First-principles data

At the LAK on r2SCAN geometries level, a Ga atom (bonded to 5 O at 1.88 to 2.06 Å) in amorphous Ga-Zn oxide (Ga:Zn = 5:1) (defect-free, quenched sample 3) (remark: such values missed their lab check; a learned potential made the glass) shows a ⁷¹Ga quadrupolar coupling constant C_Q of 20.5 MHz.
At the LAK on r2SCAN geometries level, a Ga atom (neighbours O at 1.78, 1.87, 1.87 and 1.94 Å; nearest metal Zn at 2.83 Å; 1.91 Å from the defect) at an O vacancy (charge +2; the missing O was bonded to 3 Ga; nearest metals Ga at 1.7 Å, Ga at 1.9 Å, Ga at 2.5 Å, Ga at 3.3 Å and Zn at 3.3 Å) in amorphous Ga-Zn-O with Ga:Zn = 2:1 (remark: such values missed their lab check; a learned potential made the glass; includes a lasting rearrangement of the glass) shows a ⁷¹Ga quadrupolar coupling constant C_Q of 13.4 MHz and an electric field gradient asymmetry parameter of 0.72.
According to r2SCAN with semicore states, a Ga atom (bonded to 4 O at 1.82 to 1.86 Å) (the highest in coupling of 3 such) in non-crystalline In–Ga–Zn oxide with [In]:[Ga]:[Zn] = 1:4:1 (melt-quench model no. 5, without defects) (remark: such values missed their lab check; a learned potential made the glass) has a ⁷¹Ga quadrupolar coupling constant C_Q of 15.8 MHz.
At the LAK on r2SCAN geometries level, a Ga atom (bonded to 4 O; to 5 O without the defect; 2.35 Å from the defect) at an O vacancy (charge +2; the missing O was bonded to 1 In and 2 Ga; nearest metals Ga at 2.1 Å, Ga at 2.3 Å, In at 3.2 Å, In at 3.4 Å and Ga at 3.5 Å) in non-crystalline In–Ga–Zn oxide with [In]:[Ga]:[Zn] = 1:2:1 (remark: such values missed their lab check; a learned potential made the glass; the structure isn't a minimum in HSE06; includes a lasting rearrangement of the glass) shows a ⁷¹Ga quadrupolar coupling constant C_Q of 34.4 MHz.
At the HSE06 on r2SCAN geometries level, a Ga atom (with a share of the trapped electrons; neighbours O at 1.87, 1.91, 1.96 and 1.99 Å; nearest metal Ga at 2.64 Å; 1.67 Å from the defect) at an O vacancy (charge 0; the missing O was bonded to 3 Ga; nearest metals Ga at 1.7 Å, Ga at 1.7 Å, Ga at 2.1 Å, Ga at 3.1 Å and Ga at 3.2 Å) in glassy Ga2O3 (remark: such values missed their lab check; a learned potential made the glass) shows a ⁷¹Ga quadrupolar coupling constant C_Q of 24.7 MHz and an electric field gradient asymmetry parameter of 0.78.
At the DFT-r2SCAN level, a Ga atom (bonded to 6 O; 3.91 Å from the defect) at an O vacancy (charge 0; the missing O was bonded to 1 In, 2 Ga and 1 Zn; nearest metals Ga at 1.8 Å, In at 1.8 Å, Zn at 2.5 Å, Ga at 2.5 Å and Ga at 3.5 Å) in amorphous In-Ga-Zn oxide (In:Ga:Zn = 3:2:1) (remark: such values missed their lab check; a learned potential made the glass) shows a ⁷¹Ga quadrupolar coupling constant C_Q of 15.6 MHz and an electric field gradient asymmetry parameter of 0.77.
At the LAK on r2SCAN geometries level, a Ga atom (bonded to 4 O; 3.92 Å from the defect) at an O vacancy with one H 3.2 Å away (charge -1; as H on metal; the missing O was bonded to 3 Ga; the metals nearest to the vacant site are Ga at 1.6 Å, In at 1.8 Å, Ga at 2.1 Å, Ga at 3.1 Å and Ga at 3.4 Å) in amorphous In-Ga oxide (In:Ga = 1:5) (remark: such values missed their lab check; a learned potential made the glass; metals trap two of the electrons, and in HSE06 such forms are almost never as stable as charge +1) shows a ⁷¹Ga quadrupolar coupling constant C_Q of 9.3 MHz.
According to HSE06 on r2SCAN geometries, a Ga atom (bonded to 4 O; to 5 O without the defect; 2.86 Å from the defect) at interstitial H (charge +1; as a hydroxyl; nearest metals Zn at 2.3 Å, Ga at 2.5 Å, Zn at 2.5 Å, In at 2.7 Å and Ga at 2.9 Å) in non-crystalline In–Ga–Zn oxide with [In]:[Ga]:[Zn] = 2:1:2 (remark: such values missed their lab check; a learned potential made the glass; the sign means little, as η is near 1) has a ⁷¹Ga quadrupolar coupling constant C_Q of 15.5 MHz.
According to LAK on r2SCAN geometries, a Ga atom (bonded to 4 O; 2.88 Å from the defect) at interstitial H (charge -1; as H on metal; nearest metals Ga at 1.6 Å, Ga at 1.8 Å, Ga at 2.9 Å, Ga at 3.1 Å and In at 3.2 Å) in amorphous In-Ga-O with In:Ga = 1:2 (remark: such values missed their lab check; a learned potential made the glass; usually not the lowest form at this charge; includes a lasting rearrangement of the glass; the sign means little, as η is near 1) has a ⁷¹Ga quadrupolar coupling constant C_Q of -7.9 MHz.
According to DFT-r2SCAN, a Ga atom (bonded to 4 O; 3.95 Å from the defect) at an O vacancy holding one H (charge +1; as H on metal; the missing O was bonded to 1 In, 1 Ga and 1 Zn; nearest metals Zn at 1.8 Å, In at 2.0 Å, Ga at 2.5 Å, Ga at 3.3 Å and In at 3.7 Å) in a-InGaZnO4 model prepared by cooling at 3 K/ps (remark: such values missed their lab check; a learned potential made the glass) has a ⁷¹Ga quadrupolar coupling constant C_Q of -20.9 MHz and an electric field gradient asymmetry parameter of 0.59.
At the DFT-r2SCAN level, a Ga atom (bonded to 6 O; 3.73 Å from the defect) at an O vacancy (charge +2; the missing O was bonded to 4 In; nearest metals In at 2.2 Å, In at 2.4 Å, In at 2.6 Å, In at 2.7 Å and In at 3.5 Å) in amorphous In-Ga-O with In:Ga = 2:1 (remark: such values missed their lab check; a learned potential made the glass) shows a ⁷¹Ga quadrupolar coupling constant C_Q of 11.7 MHz and an electric field gradient asymmetry parameter of 0.67.
According to DFT-r2SCAN, a Ga atom (bonded to 4 O; 3.34 Å from the defect) at an O vacancy holding one H (charge +1; as H on metal; the missing O was bonded to 1 Ga and 3 Zn; nearest metals Zn at 1.8 Å, Zn at 1.9 Å, Zn at 2.8 Å, Ga at 3.0 Å and Zn at 3.2 Å) in amorphous Ga-Zn-O with Ga:Zn = 1:2 (remark: such values missed their lab check; a learned potential made the glass; includes a lasting rearrangement of the glass) has a ⁷¹Ga quadrupolar coupling constant C_Q of 13.7 MHz and an electric field gradient asymmetry parameter of 0.62.
At the HSE06 on r2SCAN geometries level, a Ga atom (bonded to 4 O; 3.75 Å from the defect) at interstitial H (charge -1; as H on metal; nearest metals In at 1.9 Å, In at 1.9 Å, In at 2.8 Å, Ga at 3.0 Å and Ga at 3.1 Å) in non-crystalline In–Ga–Zn oxide with [In]:[Ga]:[Zn] = 2:3:1 (remark: such values missed their lab check; a learned potential made the glass; usually not the lowest form at this charge; includes a lasting rearrangement of the glass) shows a ⁷¹Ga quadrupolar coupling constant C_Q of 11.5 MHz.
According to HSE06 on r2SCAN geometries, a Ga atom (with a share of the trapped electrons; neighbours O at 1.93, 1.96 and 2.00 Å; nearest metal In at 2.80 Å; 1.57 Å from the defect) at an O vacancy (charge 0; the missing O was bonded to 3 In and 1 Ga; nearest metals Ga at 1.6 Å, In at 2.1 Å, In at 2.6 Å, In at 2.6 Å and Ga at 3.6 Å) in amorphous In-Ga oxide (In:Ga = 1:1) (remark: such values missed their lab check; a learned potential made the glass; the sign means little, as η is near 1) has a ⁷¹Ga quadrupolar coupling constant C_Q of -16.3 MHz and an electric field gradient asymmetry parameter of 0.94.
According to LAK on r2SCAN geometries, a Ga atom (bonded to 4 O; 3.75 Å from the defect) at an O vacancy holding one H (charge -1; as H on metal; the missing O was bonded to 2 Ga and 2 Zn; nearest metals Ga at 1.1 Å, Ga at 1.7 Å, Zn at 2.3 Å, Zn at 2.4 Å and Zn at 3.5 Å) in amorphous Ga-Zn-O with Ga:Zn = 1:1 (remark: such values missed their lab check; a learned potential made the glass; metals trap two of the electrons) has a ⁷¹Ga quadrupolar coupling constant C_Q of 22.7 MHz.
According to DFT-r2SCAN, a Ga atom (neighbours O at 1.80, 1.85, 1.85 and 1.91 Å; nearest metal Zn at 2.85 Å; 2.08 Å from the defect) at an O vacancy (charge +2; the missing O was bonded to 3 Ga and 1 Zn; nearest metals Ga at 2.1 Å, Ga at 2.3 Å, Ga at 2.3 Å, Zn at 2.4 Å and Ga at 3.0 Å) in non-crystalline In–Ga–Zn oxide with [In]:[Ga]:[Zn] = 1:3:2 (remark: such values missed their lab check; a learned potential made the glass; the sign means little, as η is near 1) has a ⁷¹Ga quadrupolar coupling constant C_Q of -21.8 MHz and an electric field gradient asymmetry parameter of 0.96.
At the LAK on r2SCAN geometries level, a Ga atom (bonded to 4 O at 1.83 to 1.86 Å) (the lower in coupling of 2 such) in amorphous Ga-Zn-O with Ga:Zn = 1:5 (melt-quench model no. 4, without defects) (remark: such values missed their lab check; a learned potential made the glass) shows a ⁷¹Ga quadrupolar coupling constant C_Q of -16.8 MHz.
According to LAK on r2SCAN geometries, a Ga atom (bonded to 4 O at 1.81 to 1.87 Å) in non-crystalline In–Ga–Zn oxide with [In]:[Ga]:[Zn] = 1:1:2 (melt-quench model no. 8, without defects) (remark: such values missed their lab check; a learned potential made the glass) has a ⁷¹Ga quadrupolar coupling constant C_Q of 16.1 MHz.